BaLaCoTaO6 [Cm] was studied in r2SCAN+U, where its largest sphere-integrated spin magnetic moment equals 2.63 μ_B. Within r2SCAN, Al$_{6}$Sc$_{5}$Ti [Immm] is found to have a largest sphere-integrated spin magnetic moment of 0.67 μ_B. Within r2SCAN+U, AuCrO$_{2}$ [R$\bar{3}$m] is found to have a largest sphere-integrated spin magnetic moment of 2.48 μ_B. Within r2SCAN, Fe$_{5}$Mn$_{2}$Ta [I4/mmm] is found to have a largest sphere-integrated spin magnetic moment of 3.44 μ_B. AuPt$_{4}$Ti$_{5}$ [P4/mmm] was studied in r2SCAN, where its largest sphere-integrated spin magnetic moment equals 0.70 μ_B. Within r2SCAN, LiGd2OsO6 [P21/c] is found to have a largest sphere-integrated spin magnetic moment of 6.85 μ_B and an energy of the lowest competing magnetic order relative to the lowest altermagnetic order of -3.8 meV per magnetic atom. Within r2SCAN, stannite CoCu$_{2}$S$_{4}$Si is found to have a largest sphere-integrated spin magnetic moment of 2.28 μ_B. Within r2SCAN+rVV10, MnTe$_{2}$Zn [P$\bar{4}$m2] is found to have a largest sphere-integrated spin magnetic moment of 4.31 μ_B. Within r2SCAN, GdHSe [P$\bar{6}$m2] is found to have a largest sphere-integrated spin magnetic moment of 6.86 μ_B. Li$_{3}$Pb$_{2}$Se$_{6}$U [C2/m] was studied in r2SCAN+rVV10, where its largest sphere-integrated spin magnetic moment equals 1.36 μ_B. Mn$_{2}$P$_{2}$Ra [I4/mmm] was studied in r2SCAN, where its largest sphere-integrated spin magnetic moment equals 3.75 μ_B. FeGa$_{4}$Y [P2$_{1}$/m] was studied in r2SCAN, where its largest sphere-integrated spin magnetic moment equals 2.14 μ_B. Cu$_{3}$F$_{12}$K$_{4}$Na [Im$\bar{3}$m] was studied in r2SCAN, where its largest sphere-integrated spin magnetic moment equals 1.04 μ_B. GdRhZn [Pnma] was studied in r2SCAN, where its largest sphere-integrated spin magnetic moment equals 7.06 μ_B and its energy of the lowest competing magnetic order relative to the lowest altermagnetic order equals -6.0 meV per magnetic atom. Within r2SCAN, Co$_{2}$Ga$_{4}$La$_{3}$ [C2/m] is found to have a largest sphere-integrated spin magnetic moment of 1.47 μ_B. Within r2SCAN, CoPt$_{2}$Ti [P4/mmm] is found to have a largest sphere-integrated spin magnetic moment of 1.75 μ_B.